{"formula": "gas-phase dissociative ionization e⁻ + BMe(OiPr) → BMe + OiPr⁺ (rearranged) + 2 e⁻", "xc": "B2GP-PLYP-D3(BJ)//ωB97X-D3(BJ)", "remark": "not checked against measurements", "0 K thermochemical limit for the reaction [eV]": 10.46}
{"formula": "surface step CH₂NC(ads) → CH₂(ads) + CN(ads) on CsCl-structured RuSi(110) with mixed Ru/Si termination", "xc": "optB88-vdW//rev-vdW-DF2", "remark": "the same calculation in rev-vdW-DF2 missed its lab check", "intrinsic activation energy of the surface step, from the adsorbed reactant [eV]": 0.86}
{"formula": "a (111) superlattice of perovskite SrTiO3 and BaTiO3", "case": "2 and 2 cation planes in turn, stress-free, space group Cm, pseudocubic axes a ≤ b ≤ c, single domain at 0 K and fixed strain", "xc": "LDA", "remark": "the same calculation in r2SCAN+rVV10 missed its lab check; the cell is polar, so this may be a frozen ferroelectric's response; omits the quantum motion that keeps real SrTiO3 non-polar", "average static dielectric constant": 220, "total (electronic + ionic) out-of-plane dielectric constant": 222, "εa(0)": 248, "static relative permittivity along the b axis": 248, "c-axis static κ": 163}
{"formula": "Al/Sc-terminated Al₃Sc(111) surface with adsorbed Sc(CH₃NC(CH₃)NCH₂)", "xc": "rev-vdW-DF2", "remark": "this method missed its lab check", "ΔE_form (ref. Sc(s), CH₄(g), NH₃(g), H₂(g)) [eV]": 2.66}
{"formula": "gaseous ZrClBr", "case": "name: bromochlorozirconium", "xc": "B2GP-PLYP-D3(BJ)//ωB97X-D3(BJ)", "remark": "not a one-electron transition, so may not be a spectrum's first strong band", "vertical ionisation energy (VIE) [eV]": 7.47}
{"formula": "aqueous reaction SiF₃-NHSiH₃ + HF + CH3COOH (Si–N cleavage, silicon nitride cluster model)", "case": "3 extra explicit H2O, [preassociated etchant] = 1 M, associative mechanism", "xc": "ωB97M-V/SMD//B3LYP-D4", "remark": "this method missed its lab check; ωB97M-V's Si-N barriers are far below those from measured etch rates", "maximum Gibbs energy rise from the reactants or any minimum to a later transition state at 25 °C [kJ/mol]": 42.8, "log10 of the Eyring rate constant per bond (s⁻¹) at 25 °C and 1 M preassociated etchant": 5.3}
{"formula": "otherwise hydrogen-covered silicon (001)-(2×1) surface", "case": "reaction AsH2C(CH3)3(g) → AsHC(CH3)3* + H* (dissociative adsorption) at neighbouring atoms of two dimers in one row (bare Si and bare Si), 2.36 nm² simulation cell", "xc": "HSE06-D3(BJ)//r²SCAN+rVV10", "remark": "not checked against measurements", "adsorption energy prior to reaction, negative for binding [eV]": -1.46, "ΔE_rxn from the separated reactants to the product [eV]": -2.99}
{"formula": "Zr (zirconium)", "sg": "P6₃/mmc, No. 194", "case": "vacancy-mediated Ta diffusion, occupying the Zr lattice site, associated with a missing Zr atom", "xc": "r2SCAN", "remark": "not checked against measurements", "activation energy for migration within the (001) plane [eV]": 1.00, "upper bound on the migration barrier for three-dimensional diffusion [eV]": 1.20, "highest transition-state energy among the impurity hops, referenced to the ground-state impurity–vacancy complex [eV]": 1.00, "solute–vacancy binding energy (positive = attractive) [eV]": 0.09}
{"formula": "CF₃⁻ + SeCl fragmentation channel in DEA to gaseous Se(CF₃)Cl", "xc": "PBE0-D3(BJ)//ωB97X-D3(BJ)", "remark": "not checked against measurements", "0 K thermochemical limit for the reaction [eV]": 0.91}
{"formula": "monoclinic hafnium oxide", "case": "Cu interstitial, charge 0, spin 1/2, about C1 symmetry, nucleus: Hf with 7 O at 2.04 to 2.29 Å, 4.29 Å from the atom with the most spin", "xc": "PBEsol on HSE06 geometries", "remark": "this charge is never the stable one", "N↑ − N↓ in the atom's Voronoi cell [electrons]": 0.024}
{"formula": "Fe adatom on free-standing O-doped 1H-MoTe₂ monolayer (one upper-face Te replaced by O)", "xc": "RPBE on r²SCAN+rVV10 geometries", "remark": "the same calculation in r2SCAN+rVV10 missed its lab check", "binding energy at the global-minimum site with respect to the free atom, positive if bound [eV]": 2.05, "transition-state energy relative to the isolated atom, for passage through the sheet [eV]": -0.99, "most favorable site energy, adatom on the perfect sheet as reference [eV]": -1.07, "energy relative to an adatom on the pristine sheet at the transition state for passing through [eV]": -0.01}
{"formula": "low-density a-InGaZnO₄ (ρ = 5.24 g/cm³)", "case": "O atom (neighbours Zn at 2.07 Å (which has 4 O), Zn at 2.07 Å (4 O), In at 2.09 Å (4 O), In at 2.21 Å (5 O); 2.73 Å from the defect) at an O vacancy (charge +2; the missing O was bonded to 2 In, 1 Ga and 1 Zn; nearest metals Zn at 1.9 Å, Ga at 2.0 Å, In at 2.3 Å, In at 3.1 Å and In at 3.6 Å)", "xc": "r²SCAN ΔSCF", "remark": "not checked against measurements; a learned potential made the glass; includes a lasting rearrangement of the glass; without the cell's charged background, about 0.2 eV higher per unit of positive charge", "XPS chemical shift ΔEb of the O 1s level relative to its mean in the defect-free film [eV]": -0.13}
{"formula": "clean (0001) facet of Ru", "case": "reaction RuCp2 → C10H9Ru* + H* (by C-H scission; RuCp2 = bis(cyclopentadienyl)ruthenium) at a full inhibitor layer of bis(dimethylamino)dimethylsilane (bound by SiMe2(NMe2)2 → SiC6H17N2* + ½ H2; 1.9 per nm²), less one molecule per cell,, at a gas pressure of 10 Pa, in a 1.57 nm² simulation cell", "xc": "transition-state theory on r²SCAN+rVV10", "remark": "not checked against measurements; from a constrained structure, not a true saddle; the top may be a constrained point on the way into the layer; with estimated vibrations", "Arrhenius activation energy referenced to the adsorbed state at 250 °C [eV]": 0.18, "log₁₀ of the Arrhenius prefactor for the surface reaction starting from the adsorbed state, in s⁻¹, at 250 °C": 12.3, "common logarithm of the forward reaction rate coefficient (per second, from the adsorbed state) at 250 °C": 10.5, "decadic logarithm of the reverse reaction rate constant, k in s⁻¹, at 250 °C": 2.0, "log10 of the reaction probability per impingement at T = 250 °C": 0.0}
{"formula": "rocksalt MgO with 2 Mg replaced by Be in a supercell of 16 formula units", "case": "one quasi-random cell, (001) film at -1% biaxial strain, space group P1, pseudocubic axes a ≤ b, single domain at 0 K and fixed strain", "xc": "r²SCAN+rVV10 with PBEsol's Born charges and ε∞", "remark": "this method missed its lab check; r2SCAN+rVV10 misses the rise in permittivity seen in real (Be,Mg)O films", "average static dielectric constant": 9.62, "static out-of-plane permittivity": 10.2, "εa(0)": 8.89, "static relative permittivity along the b axis": 9.77, "c-axis static κ": 10.2}
{"formula": "the gas-phase dissociative ionization e⁻ + PH2 → PH + H⁺ + 2 e⁻", "xc": "ωB97M-V//ωB97X-D3(BJ)", "remark": "not checked against measurements", "0 K thermochemical limit for the reaction [eV]": 16.76}
{"formula": "amorphous oxide of In and Zn in the atomic ratio 1:3", "case": "Zn atom (neighbours O at 1.96, 1.99 and 2.01 Å; H at 1.78 Å; nearest metal Zn at 2.80 Å; 1.78 Å from the defect) at an O vacancy holding one H (charge +1; as H on metal; the missing O was bonded to 1 In and 3 Zn; nearest metals In at 1.9 Å, Zn at 2.0 Å, Zn at 2.0 Å, Zn at 2.3 Å and Zn at 3.4 Å)", "xc": "LAK ΔSCF on r²SCAN geometries", "remark": "not checked against measurements; a learned potential made the glass; includes a lasting rearrangement of the glass; without the cell's charged background, about 0.2 eV higher per unit of positive charge", "XPS chemical shift ΔEb of the Zn 2p level relative to its mean in the defect-free film [eV]": 0.42}
{"formula": "amorphous phase of In-Ga-Zn-O with 3:1:2 cation stoichiometry", "case": "Zn atom (neighbours O at 1.83, 1.90 and 1.92 Å; nearest metal Zn at 2.83 Å; 2.49 Å from the defect) at an O vacancy (charge +2; the missing O was bonded to 2 In and 2 Zn; nearest metals Zn at 1.9 Å, In at 2.2 Å, In at 2.3 Å, Zn at 2.5 Å and In at 3.6 Å)", "xc": "LAK ΔSCF on r²SCAN geometries", "remark": "not checked against measurements; a learned potential made the glass; without the cell's charged background, about 0.2 eV higher per unit of positive charge", "XPS chemical shift ΔEb of the Zn 2p level relative to its mean in the defect-free film [eV]": 0.51}
{"formula": "monolayer Ga₂S₃ in the α-In₂Se₃ structure", "case": "biaxially strained by -2%, initialized in a polar state and then relaxed, six-coordinate metal layer above the four-coordinate one", "xc": "PBEsol", "remark": "not checked against measurements", "VBM relative to the vacuum level above [eV]": -6.630, "E_CBM − E_vac (top side) [eV]": -4.962}
{"formula": "β-silicon nitride", "case": "N monovacancy adjacent to a substitutional C impurity at the N site, charge +1, spin 1/2, on the N site with 3 Si at a mean 1.74 Å and the N site with 3 Si at a mean 1.74 Å, about C1 symmetry, nucleus: Si with 4 N at 1.72 to 1.75 Å, 4.47 Å from the atom with the most spin", "xc": "HSE06", "remark": "this charge is never the stable one; the isotropic part lacks core polarization", "²⁹Si HFC Axx (principal value of smallest magnitude) [MHz]": -6.06, "intermediate-magnitude principal value of the ²⁹Si hyperfine tensor [MHz]": -6.13, "²⁹Si HF tensor principal value Aii (largest in magnitude) [MHz]": -8.43}
{"formula": "H_i in the interfacial region of SiO₂ on Si(111)", "case": "9.0 Å into the Si from interface 2, bonded to 2 Si at charge +1, bonded to 1 Si at charge -1", "xc": "TASK", "remark": "one site in one model; the same calculation in HSE06 missed its lab check", "+1/-1 trap level above the silicon valence band edge [eV]": 0.66}
{"formula": "amorphous phase of In-Ga-Zn-O with 1:3:6 cation stoichiometry", "case": "In atom (neighbours O at 2.13, 2.13, 2.15, 2.16, 2.23 and 2.27 Å; nearest metal Zn at 3.07 Å; 3.29 Å from the defect) at an O vacancy holding one H (charge 0; as H on metal; the missing O was bonded to 1 Ga and 3 Zn; nearest metals Ga at 1.8 Å, Zn at 2.0 Å, Zn at 2.0 Å, Zn at 2.6 Å and In at 3.3 Å)", "xc": "LAK on r²SCAN geometries", "remark": "a learned potential made the glass; this form is never the stable one in HSE06", "Ns↑ − Ns↓ in the atom's PAW sphere [electrons]": 0.002, "p-orbital spin population in the atom's PAW sphere [electrons]": 0.001, "d-projected spin population within the atomic PAW sphere [electrons]": 0.001}
{"formula": "Y single atom on defective free-standing 1H-WS₂ monolayer with a seven-atom vacancy (1 W + its 6 S neighbours)", "xc": "RPBE on r²SCAN+rVV10 geometries", "remark": "the same calculation in r2SCAN+rVV10 missed its lab check; the empty opening is metastable", "binding energy at the global-minimum site with respect to the free atom, positive if bound [eV]": 7.42, "transition-state energy relative to the isolated atom, for passage through the sheet [eV]": -6.90, "most favorable site energy, adatom on the perfect sheet as reference [eV]": -6.19, "energy relative to an adatom on the pristine sheet at the transition state for passing through [eV]": -5.67}
{"formula": "second intermediate in the aqueous cleavage of the Si-O bond of Si(OH)2-O in the ring Si(OH)2O(Si(OH)2O) (a cluster model of strained SiO2) by water (helped by H3PO4)", "case": "3 further explicit waters, etchant at 1 mol/L, associative path; at this point: adduct", "xc": "B3LYP-D4/C-PCM", "Si(central)–O(leaving) bond length [Å]": 1.735}
{"formula": "a-HfO₂ on a-SiO₂", "case": "O atom (bonded to 3 Hf at 2.02 to 2.08 Å; 1.3 Å into the amorphous HfO2 from the interface) in a stack", "xc": "r²SCAN ΔSCF on HSE06 geometries", "remark": "atoms' shifts narrowly missed their lab check; one small model of the interface", "ΔBE(O 1s) vs. the amorphous HfO₂ interior mean [eV]": 0.03}